Calculated properties

compound & symmetry & case & theory & remark & result \\
\hline
amorphous In-Ga mixed oxide with a molar In-to-Ga ratio of 2:1 & - & O atom (neighbours Ga at 2.00 Å (which has 5 O), In at 2.03 Å (5 O), In at 2.22 Å (6 O); 2.71 Å from the defect) at an O vacancy (charge 0; the missing O was bonded to 2 In and 1 Ga; nearest metals In at 1.7 Å, Ga at 1.9 Å, In at 2.4 Å, In at 3.4 Å and In at 3.4 Å) & HSE06 on r²SCAN geometries & such values missed their lab check; a learned potential made the glass; it may ionize in a larger cell & ¹⁷O quadrupolar coupling constant C_Q 5.47 MHz; asymmetry parameter of the nuclear quadrupole interaction 0.14 \\
Rh(C$_{2}$H$_{4}$)$_{2}$(acac)* → Rh(C$_{2}$H$_{4}$)$_{2}$* + acac* on Rh(100) & - & acac: acetylacetonate & harmonic transition-state theory on RPBE//rev-vdW-DF2 & DFT didn't follow the whole path & log10(k$_{f}$/s⁻¹) at 200 °C 8.6; log10(k$_{f}$/s⁻¹) at 300 °C 9.5; log10(k$_{f}$/s⁻¹) at 400 °C 10.2; log10 of the reverse rate constant in s⁻¹ at 300 °C, per site at unit coverages -0.2; log10 of the probability of reaction per surface impingement from the gas at 300 °C -9.4 \\
an O vacancy in amorphous In-Nb oxide (In:Nb = 5:1) & - & mean over sites, Fermi level at the conduction band minimum, against ½O2 & r2SCAN & a learned potential made the glass; not checked against measurements; single trapped electrons weren't searched, and may be lower in hybrids & energy of formation for charge state +2 2.89 eV \\
C & Fd-3m & Cr on C's site, in its lowest form at each charge & HSE06 & - & lowest principal value of the elastic dipole tensor for q = -1, E$_{F}$ = E$_{VBM}$ (positive = expansive) 27.6 eV; P$_{2}$ (principal elastic dipole components ordered P$_{1}$ ≤ P$_{2}$ ≤ P$_{3}$, positive = expansive), q = -1, E$_{F}$ = E$_{VBM}$ 27.6 eV; largest eigenvalue of the defect force-dipole tensor at charge -1, with the Fermi level at the valence band edge (positive when the defect expands the lattice) 33.7 eV \\
zinc-blende GaP & F-43m & Cd on Ga's site next to Mg on Ga's site, charge -1, spin 1/2, about Cs symmetry, nucleus: Cd with 4 P at 2.48 to 2.52 Å, part of the defect, 2.52 Å from the atom with the most spin & DD-PBE0 on HSE06 geometries & the isotropic part lacks core polarization & isotropic hyperfine parameter a(¹¹¹Cd) 110 MHz; axial hyperfine parameter b of ¹¹¹Cd (defined by A∥ = a + 2b) -26.3 MHz \\
wurtzite ZnO & P63mc & N on O's site next to Na on Zn's site, charge +2, C1 symmetry & r2SCAN & - & N-O bond distance at the defect site 1.256 Å; total spin moment m$_{spin}$ 2 μ_B \\
Al$_{2}$Sc & Fd$\bar{3}$m & freestanding 1.07 nm (100) film, 11 atomic layers, both faces Al-terminated & r2SCAN & not checked against measurements & formation energy per atom relative to the bulk compound at 0 K (chemical potential of excess atoms taken from aluminum metal) 0.297 eV atom⁻¹; excess energy normalised by nominal surface area (T = 0 K, extra atoms referred to aluminum metal) 1.42 J m-2 \\
Ti-doped Ge (Fd-3m, 3.12 at.% substitutional Ti, 1.4×10²¹ cm⁻³) & - & periodic array of neutral dopants, at the undoped r2SCAN lattice, no spin-orbit coupling, conduction band edge taken at L & HSE06 on r²SCAN geometries & not checked against measurements & shift of the lowest split CBM level upon doping 0.035 eV; spectral weight of the lowest CBM-derived level 66 %; change in energy on doping of the second-lowest level arising from the conduction band edge splitting 0.528 eV; Bloch spectral weight of the next-to-lowest level of the split CB edge 10 %; doping-induced shift of the third-lowest sublevel of the split conduction band edge 1.554 eV; spectral weight of the third-lowest level of the split bottom of the conduction band 9 % \\